B2NP (R3m), neutral B interstitial, 28-atom cell / GFN1-xTB (tight binding) / calculated width of the largest electronic gap close to E_F: 0.645 eV / calculated energy gap between occupied and unoccupied states: 0.000 eV
TeS3 (#229), (1 1 1)-oriented surface, film thickness 4.8 Å / DFT (PBE) / E_vac − E_F: 5.9 eV
CuGaTe2 (copper gallium telluride) (#166), (11-20)-oriented surface, film thickness 6.0 Å / rSCAN / E_vac − E_F: 4.9 eV
Pd2Au3Ag intermetallic (#12) / r2SCAN meta-GGA / electronic density of states near the Fermi level (within about 0.2 eV): 0.314 states/eV per atom
Ga2NAs (#156) / PBE+D3(BJ) / electronic density of states near the Fermi level (within about 0.2 eV): 0.142 states/eV per atom
ordered Ge1.5Si1.5N4 (#146), neutral Si vacancy defect, supercell of 28 atoms / DFT (PBEsol) / total spin moment per cell: 4.001 μ_B / highest spin moment of any atom: 0.492 μ_B
ordered Ta0.5Nb0.5C (#123), (1 1 0)-oriented surface, film thickness 4.4 Å / DFT (PBE) / E_vac − E_F: 3.3 eV
BeZn3Si4C4S4, ultrathin sheet / PBE+D3(BJ) (remark: doubtful: it includes the strain energy of another functional's geometry) / mixing energy relative to isostructural BeSiCS and ZnSiCS sheets: -5.680 meV/atom
chromium cobalt silicide (CrCo2Si) (#225) / MACE-MPA-0 (machine-learned potential) / mean atomic volume: 11 Å3/atom
hafnium tantalum silicide (HfTaSi) (#38) / PET-OMat-S (machine-learned potential) / bulk modulus: 155 GPa
ScAlO3 (scandium aluminate) (#160), (11-20)-oriented surface, film thickness 6.4 Å / DFT (PBEsol) / VBM depth below vacuum: 5.7 eV
rock-salt BaSe (Fm-3m), neutral O interstitial, 32-atom cell, Ba-rich / DFT (PBEsol) / formation energy E_f: -1.0 eV
Sb2Te3 (R-3m), sheet, 2 layers / revPBE+D3(BJ) / VBM depth below vacuum: 3.8 eV
Si (silicon), (1 1 1)-oriented surface, 15.8-Å-thick slab passivated with hydrogen / HSE06 hybrid DFT / calculated VBM–CBM gap: 1.5 eV [observed: bulk Si (Fd-3m): band gap 1.11 eV (300 K)]
lanthanum lutetium scandium oxide (La2LuScO6) (#146) / r2SCAN meta-GGA / mean atomic volume: 16 Å3/atom
Nb4TaC2N3 (Pm) / PET-MAD-S 1.6 (machine-learned potential) / bulk modulus: 262 GPa
MnAu4 (I4/m), (110) surface, 9.1 Å film / DFT (PBEsol) / electronic density of states near the Fermi level (within about 0.2 eV): 0.394 states/eV per atom / electron spin polarization in an energy window around E_F: -18.25 % / highest spin moment of any atom: 3.965 μ_B
ThGeSe (I4/mmm), neutral O interstitial, 30-atom cell / r2SCAN meta-GGA / greatest distance moved by any host atom: 0.686 angstrom
CaC2-type barium peroxide / r2SCAN meta-GGA / lattice parameter a: 3.809 angstrom / c-axis lattice parameter: 6.858 angstrom / mass density: 5.651 g/cc / mean nearest-neighbour distance: 1.889 angstrom / minimum interatomic distance: 1.492 angstrom [observed: a = 3.816, c = 6.851 Å (C11, tetragonal), density 5.43 g/cm³ (tetragonal)]
tetragonal YBa2Cu3O6 (#123), (1 0 1)-oriented surface, film thickness 3.7 Å / r2SCAN meta-GGA / E_vac − E_F: 3.7 eV
wurtzite mercury selenide (#186), (11-20)-oriented surface, film thickness 4.3 Å / DFT (PBE) (remark: doubtful: it includes the strain energy of another functional's geometry) / surface energy σ: 0.1 J m-2
α-As2Te3 (C2/m) / r²SCAN+D3(BJ) / average interlayer distance d: 7.251 angstrom
W3Mo4 intermetallic (#12) / EAM (force field) / lowest Γ-point phonon frequency excluding acoustic modes (imaginary reported as negative): 95.55 1/cm
AuHO2 (#31), ultrathin sheet, 5L / r²SCAN+rVV10 (remark: doubtful) / VBM depth below vacuum: 6.7 eV
FeB-type hafnium monosilicide / r2SCAN meta-GGA / electronic density of states near the Fermi level (within about 0.2 eV): 0.194 states/eV per atom
ordered Si0.75Ge0.25O2 (#71) / DFT-LDA / mean atomic volume: 8 Å3/atom
TaAg3 (Pm-3m), (111) surface, 4.8 Å film / DFT (PBE) / electronic density of states near the Fermi level (within about 0.2 eV): 1.333 states/eV per atom
monoclinic HfO2 (P21/c), (001) surface, 10.3 Å film / DFT-LDA (remark: doubtful: it includes the strain energy of another functional's geometry) / surface energy σ: 2.0 J m-2
PdAs2 (palladium diarsenide) (#15) / DFT (PBE) / harmonic mean of the directional hole effective masses: 0.198 mₑ
wurtzite zinc sulfide, (11-20)-oriented surface, film thickness 5.7 Å / DFT (PBEsol) / mean nearest-neighbour distance: 2.264 angstrom / slab thickness between the outermost nuclei: 4.023 angstrom / minimum interatomic distance: 2.237 angstrom
Ge2InSbTe5 (#156), neutral Sb vacancy defect, 36-atom host supercell, chemical potentials taken from the elemental phases / r²SCAN+rVV10 / formation energy E_f: 0.1 eV
Fe6AlAsN2 (#121), (1 0 0)-oriented surface, film thickness 10.4 Å / DFT (PBE) / surface energy σ: 1.7 J m-2